| crystal | method | result |
|---|---|---|
| half-Heusler PtYSb | hybrid DFT (HSE06) | magnetization M 0.0 μB per atom |
| α-CdSO4 (100) surface | DFT (r2SCAN) | surface energy γ 0.5 J/m2 |